With PBEsol, we obtain for CsRb₃Au₂Bi₂ (space group #6) (remark: doubtful) a static k value of 14. Calculations on RbBaP (space group P63/mmc) with PBEsol (remark: doubtful) yield a static k value of 34. Calculations on Rb2PbZn2S4 (space group C2/m) with PBEsol yield a static k value of 16. With PBEsol, we obtain for LiBaOH (space group #129) a static k value of 21. With PBEsol, we obtain for SrClBr (space group #129) a static k value of 8. With r2SCAN, we obtain for Lu₂OSeF₂ (space group #166) (under biaxial strain of -1% in the (112̄0) plane) a static k value of 14. With PBEsol, we obtain for CsNbO₃ (caesium niobate) (space group #160) a static k value of 13. With PBEsol, we obtain for BeHgZn₂S₄ (space group #121) a static k value of 11.